DFT results

With AM05, we obtain for RuPdSi4(11-20) surface (R-3m) (4.0 Å slab) (remark: doubtful: the run may have ended in a false, metastable or unconverged electronic or spin state) a mean density of states in a window of roughly ±0.2 eV centred on EF of 0.578 states/eV per atom.
Calculations on a nanosheet of Mg2CaCl6 with r2SCAN meta-GGA yield an electron affinity of 2.4 eV.
With PET-OMat-S (machine-learned potential), we obtain for a nanosheet of Mo3SeS5 a formation energy of -0.9 eV/atom.
Calculations on the (111) surface of Al (Fm-3m) (14.0 Å film) with DFT (PBE) yield a specific surface energy of 0.8 J/m². Experimentally, Al (fcc, Fm-3m) has a mean surface energy of 1.169 J/m² (polycrystal, ultrasonic measurement).
Calculations on a neutral magnesium vacancy (V(Mg)) (site 1 of 3) in Mg5CdO6 (C2/m) (24 atoms per supercell, pure elements as reference) with DFT (PBEsol) yield a formation energy of 7.9 eV.
With DFT (PBEsol), we obtain for the (11-20) surface of GaAlAsSb (P3m1) (4.2 Å film) a nearest-neighbor distance averaged over all atoms of 2.458 Å, a geometric slab thickness excluding atomic radii of 2.929 Å and a minimum atomic pair distance r_min of 2.396 Å.
Calculations on Zr8CN7 (P-1) with DFT (PBE) yield an a of 3.261 Å, a lattice constant b of 5.648 Å and a lattice constant c of 10.80 Å.
With PBE+D3(BJ), we obtain for tetragonal germanium dioxide(1 0 0) surface (8.9 Å slab) a VBM depth below vacuum of 8.4 eV.
With DFT (PBE), we obtain for Ag2Cu3Cl4Br(11-20) surface (R3m) (5.9 Å slab) a nearest-neighbor distance averaged over all atoms of 2.325 Å, a geometric slab thickness excluding atomic radii of 5.235 Å and a minimum atomic pair distance r_min of 2.159 Å.
With HSE06 hybrid DFT, we obtain for YScAlN3(11-20) surface (P3m1) (9.5 Å slab) a VBM depth below vacuum of 3.7 eV.
Calculations on Li2Ag4SnGe (R-3m) with DFT (PBE) yield a mean density of states in a window of roughly ±0.4 eV centred on EF of 0.249 states/eV per atom.
With DFT (PBE), we obtain for Cs7K5In2As6 (Pm) a V/N of 42 Å³ per atom.
Calculations on the (11-20) surface of InAlAsBi (R3m) (15.6 Å film) with RPBE yield an electron affinity of 3.9 eV.
Calculations on PbCdTe2(11-20) surface (R-3m) (4.5 Å slab) with DFT (PBEsol) yield a VBM depth below vacuum of 4.9 eV.
Calculations on a neutral Y vacancy in YSc2InN4 (I-4m2) (32-atom cell) with DFT (PBEsol) (remark: doubtful: the moment doesn't fit the electron count, so bands are partly filled on this k-mesh) yield a total spin moment per cell of 1.148 μB and a highest spin magnetic moment among all atomic sites of 0.124 μB.
With SCAN, we obtain for Ga4Al2P3As3 (Cm) (remark: doubtful: it includes the strain energy of another functional's geometry) a formation energy of -0.5 eV/atom.
With PET-OMAD-S (machine-learned potential), we obtain for Hf2Ga (I4/mcm) a formation energy of -0.4 eV/atom.
Calculations on the (1 1 0) face of magnesium oxide (MgO) (F-43m) (6.5 Å slab) with HSE06+D3(BJ) yield a calculated minimum direct energy gap of 4.627 eV. In the lab, bulk MgO (Fm-3m) shows a band gap of 7.6 eV.
Calculations on Cd2Zn2S3Te(11-20) surface (P3m1) (6.1 Å slab) with PBEsol+D3 yield an electron affinity of 3.8 eV.
With DFT (PBE), we obtain for the (110) surface of BaWO4 (I41/amd) (8.5 Å film) a calculated energy gap of 4.2 eV.
Calculations on the (110) surface of LiH (Fm-3m) (9.9 Å film) with HSE06 hybrid DFT yield a calculated minimum direct energy gap of 3.946 eV.
With HSE06@PBE, we obtain for a neutral selenium vacancy (V(Se)) (site 2 of 3) in ordered GaSe0.75S0.25 (P3m1) (-2.4% biaxial strain in the (0001) plane, 32-atom supercell) (remark: doubtful: the step to a band edge, which was taken from another method's bands, may not hold here) a calculated maximum gap around the Fermi energy of 0.930 eV and a calculated HOMO-LUMO gap of 0.930 eV.
Calculations on Ag2PdO2(0 1 0) surface (Immm) (4.6 Å slab) with r2SCAN meta-GGA yield a nearest-neighbor distance averaged over all atoms of 2.144 Å, a geometric slab thickness excluding atomic radii of 2.548 Å and a minimum atomic pair distance r_min of 2.039 Å.
With DFT-LDA, we obtain for the (11-20) surface of Ga2PAs (P3m1) (7.8 Å film) a VBM depth below vacuum of 5.4 eV.